With DFT-PBEsol, we obtain for a 2D form of WMoS2Se2 [Cm, monoclinic] (1-layer slab) a direction-averaged hole mass m_h (harmonic mean) of 0.539 m₀.
Calculations on In_Al^{0} in ordered In1.5Al0.5O3 [R3, rhombohedral] (pure-element reservoirs, 40-atom supercell) with PET-OMat-S (machine-learned potential) yield a formation energy E_f of 3.75 eV.
Calculations on HfPt2S5Te [Cm, monoclinic] with PBE+D3(BJ) (remark: doubtful) yield a DOS within ~0.4 eV of E_F of 0.186 states/eV per atom.
Calculations on V_Ni^{0} in CoNiSi4 [P4/mmm, tetragonal] (pure-element reservoirs, 24-atom supercell) with DFT-r2SCAN yield a formation energy E_f of 2.86 eV.